Task: estimate the r²SCANh result for Sr$_{6}$CaSn(BO$_{3}$)$_{6}$ (R$\bar{3}$).
Answer: net spin moment 0.00 μB per atom